## CsPbI2Br in I4/mcm
r2SCAN+rVV10 results
electron DOS effective mass: 0.79 m0
electron effective density of states (Nc) at 300 K: 1.8e+19 per cm³
spacing of the two lowest CBs: 0.00 eV
hole effective mass: 0.21 m0
mh* (DOS): 0.20 m0
effective DOS Nv (T = 300 K): 2.2e+18 per cm³

## FeNi2Cu in I4/mmm
r²SCAN results
d ln M/d ln V: 0.42
B: 196 GPa

## AgBiSCl2 in Cmcm
r2SCAN shifted to the HSE06 gap with spin–orbit coupling results
refractive index in the long-wavelength limit: 2.57
optical dielectric constant: 6.63
index of refraction at 589 nm: 2.96
birefringence in the long-wavelength limit: 0.159
optical anisotropy Δn (589 nm): 0.352
optical absorption edge at 1 μm⁻¹ (direct transitions only): 1.95 eV

## Y2Fe5C4 in Fmmm
r²SCAN results
yttrium 4d density of states at the Fermi energy per eV per yttrium atom: 0.50
iron 3d density of states at the Fermi energy per eV per iron atom: 0.71
carbon 2p density of states at the Fermi energy per eV per carbon atom: 0.12

## LaPdPt4 in F-43m
r²SCAN results
calculated band-gap energy (incl. SOC): 0.00 eV

## VWCr2 in F-43m
r²SCAN results
site-resolved magnetic moment (V): 0.92 μB
site-resolved magnetic moment (W): -0.42 μB

## VPt6Sb in P4/mmm
r²SCAN results
saturation magnetic polarisation Js: 0.19 T
spin polarization P at the Fermi energy: 35 %

## C15H14F2O3S in P-1
r2SCAN+rVV10 shifted to the HSE06 gap results
index of refraction at 589 nm along a principal axis tilted 34° from a: 1.56
refractive index at 589 nm at 43° to the c axis: 1.86
refractive index at 589 nm for light polarized at 31° to b: 1.90

## CaRh2P2 in P-3m1
r²SCAN results
optical reflectivity R at 450 nm: 52 %
optical reflectivity R at 550 nm: 46 %
optical reflectivity R at 633 nm: 44 %
optical reflectivity R at 650 nm: 43 %

## scandium trifluoride in Pm-3m
r²SCAN results
electron band mass: 1.80 m0

## Sc8CP3Se4 in R-3m
r²SCAN results
unscreened plasma energy of the conduction electrons: 3.71 eV
minimum unscreened plasma energy over polarizations: 3.03 eV
ħω of the lowest plasmon: 18.33 eV
fraction of incident sunlight absorbed by an opaque specimen: 62 %
daylight transmission at 10 nm thickness: 45 %
width of the hyperbolic region: 0.15 eV

## InVF3 in C2/m
r2SCAN+U+rVV10 results
main component Vzz of the EFG tensor at In: -13.4 ×10²¹ V/m²
ηQ(In): 0.05
size of the In NMR quadrupolar coupling CQ: 250 MHz
highest-frequency In NQR line: 41.6 MHz
main component Vzz of the EFG tensor at V: -2.36 ×10²¹ V/m²
ηQ(V): 0.02

## Pd2Pt3Au in C2/m
r²SCAN results
unscreened plasma energy of the conduction electrons: 5.27 eV
minimum unscreened plasma energy over polarizations: 4.98 eV
plasmonic FOM (−Re ε/Im ε) at 633 nm: 1.0
fraction of incident sunlight absorbed by an opaque specimen: 23 %
daylight transmission at 10 nm thickness: 22 %
width of the hyperbolic region: 0.00 eV

## RaCrTeO6 in C2
r²SCAN results
closest Cr–O contact distance: 1.85 angstrom
closest Te–O contact distance: 1.92 angstrom
closest Ra–O contact distance: 2.76 angstrom

## RbAg2NbSe4 in Ama2
r2SCAN+rVV10 results
volume: 29.5 Å³ per atom

## La2RhIrGa in P4/nmm
r²SCAN results
DOS at the Fermi level (SOC included): 0.42 per eV per atom

## La10Si3Sb3 in P-62m
r²SCAN results
bulk modulus B0: 52 GPa

## Cr3Ga in Pm-3n
r²SCAN results
remark: metallic, and in good metals electrons carry most of the heat
ratio of bulk to shear moduli (K/G): 1.31
longitudinal acoustic velocity: 5.34 km/s
transverse speed of sound: 3.29 km/s
Debye sound velocity vD: 3.63 km/s
Debye temp.: 445 K
κ_min: 1.1 W/(m K)

## Ti2SiN in P6_3/mmc
r²SCAN results
ε2 at 0.5 eV excluding the intraband (Drude) term: 42
ε2 at 0.75 eV excluding the intraband (Drude) term: 35
ε2 at 1 eV excluding the intraband (Drude) term: 31
ε2 at 1.25 eV excluding the intraband (Drude) term: 38
ε2 at 1.5 eV excluding the intraband (Drude) term: 20
ε2 at 2 eV excluding the intraband (Drude) term: 17

## K2NpSnS4 in P2/m
r2SCAN+rVV10 results
main component Vzz of the EFG tensor at Sn: 1.50 ×10²¹ V/m²
ηQ(Sn): 0.31

## MgFe3Cr8O16 in P-4m2
r2SCAN+U shifted to the HSE06 gap results
calculated absorption edge offset above Eg: 0.08 eV
optical absorption edge at 10 μm⁻¹ (direct transitions only): 4.37 eV
direct contribution to the absorption coefficient at 589 nm: 0.00 per μm
maximum theoretical PV efficiency for a 0.5-micrometer-thick absorber (direct absorption only): 6.7 %

## Ni7B3 in P6_3mc
r²SCAN results
formation energy: -0.26 eV atom⁻¹

## Ca2IrGa12 in P4/mmm
r²SCAN results
main component Vzz of the EFG tensor at Ca: 1.22 ×10²¹ V/m²
ηQ(Ca): 0.00
size of the Ca NMR quadrupolar coupling CQ: 1.21 MHz
highest-frequency Ca NQR line: 0.258 MHz

## CaIn2TiO6 in R3
HSE results
calculated bandgap energy: 4.31 eV

## Ta2Rh4Zn3 in C2/m
r²SCAN results
ħω_p: 3.76 eV
vF,rms: 4.72 ×10⁵ m/s
ρλ: 17.8 ×10⁻¹⁶ Ω m²
minimum unscreened plasma frequency: 2.75 eV
max. plasma freq.: 4.83 eV
best-axis ρλ: 10.9 ×10⁻¹⁶ Ω m²

## ZnV2S4 in Ima2
HSE results
calculated smallest valence-to-conduction band separation at the same k-point: 1.59 eV

## BaSrCu2O4 in P4/mmm
r²SCAN results
ratio of bulk to shear moduli (K/G): 1.73
longitudinal acoustic velocity: 5.85 km/s
transverse speed of sound: 3.34 km/s
Debye sound velocity vD: 3.72 km/s
Debye temp.: 458 K
κ_min: 1.2 W/(m K)

## La4ZnSe2S in P2/m
r2SCAN+rVV10 results
optical reflectivity R at 450 nm: 18 %
optical reflectivity R at 550 nm: 29 %
optical reflectivity R at 633 nm: 47 %
optical reflectivity R at 650 nm: 49 %

## ScIr3B in Pm-3m
r²SCAN results
real part of the dielectric constant at a wavelength of 633 nm: 14
Im(ε) at 633 nm: 12

## NiRu2B2 in P4/mbm
r²SCAN results
ratio of absorption cross-section to particle volume for a small sphere suspended in water at wavelengths of 400 to 700 nm: 12 μm²/μm³
ratio of absorption cross-section to particle volume for a small sphere suspended in water at wavelengths of 700 to 1350 nm: 2.9 μm²/μm³

## Ba3Pb2PaO9 in P-3m1
r²SCAN results
mean Bader effective charge QB of Ba: 1.61 e
mean Bader effective charge QB of Pb: 1.91 e
mean Bader effective charge QB of Pa: 2.88 e
mean Bader effective charge QB of O: -1.28 e

## CsNaSnBr6 in P312
r2SCAN+rVV10 results
volume: 39.4 Å³ per atom